Calculated properties

Hf3S2SeTe3 (space group Cm), Bi at the Hf position (Bi_Hf) (next to 2 S, 1 Se and 3 Te), site fraction 1/9 by HSE06+D3(BJ) → density of states within about 0.4 eV of the Fermi level 0.158 states/eV per atom
FeCo2Al8 (space group Immm) by r²SCAN (remark: not the ground state; doubtful: it includes the strain energy of another functional's geometry) → formation energy -0.30 eV/atom
TaCoNi2, (100) film, thickness ~7 Å, Mn replacing the outermost Co atoms by HSE06 → calculated band gap 0.00 eV
Y3Sc2AlN6(0 1 0) (space group C2/m), 14.7-Å-thick slab by r²SCAN → surface energy 2.39 J/m2
CdHg3STe3 (space group Amm2), As at the S position (As_S), site fraction 1/4 by r²SCAN → substitution energy 1.11 eV
PdGeSe4 (space group P-1) by r2SCAN+D3(BJ) → density of states within about 0.4 eV of the Fermi level 0.297 states/eV per atom
Mg3RhCu2 (space group P-3m1), neutral Mg antisite on the Cu site (Mg_Cu), 36-atom host supercell, chemical potentials taken from the elemental phases by r2SCAN+D3(BJ)-ATM (remark: doubtful: it includes the strain energy of another functional's geometry) → formation energy 0.22 eV
InAl3P2As2 (space group P-4m2), neutral missing Al atom (v_Al) (next to 4 P), 32-atom simulation cell by LDA → calculated widest gap near the Fermi level 1.213 eV, calculated gap between filled and empty levels 0.000 eV
Ba2Fe2OSe2F2(1 0 0) (space group I4/mmm), 4.1-Å-thick slab by PBEsol+DMFT → largest lasting moment of a d shell in the paramagnet 3.806 μB, largest instantaneous moment of a d shell 3.834 μB
MgZrPd (space group P31m), neutral missing Pd atom (v_Pd) (6-fold site), 27-atom host supercell, chemical potentials taken from the elemental phases by HSE06 (remark: doubtful: it includes the strain energy of another functional's geometry) → formation energy 1.52 eV
Rb2SnSb2 (space group Ibam), neutral missing Rb atom (v_Rb), 30-atom simulation cell by r2SCAN+D3(BJ)-ATM → calculated widest gap near the Fermi level 0.789 eV, calculated gap between filled and empty levels 0.000 eV
Cu2InAlO4 (space group C2/m), neutral missing Cu atom (v_Cu) (site 1 of 3), 32-atom host supercell, chemical potentials taken from the elemental phases by HSE06 (remark: doubtful: it includes the strain energy of another functional's geometry) → formation energy 1.72 eV